[r2SCAN] Zn2CoMn (Immm): compression modulus = 118 GPa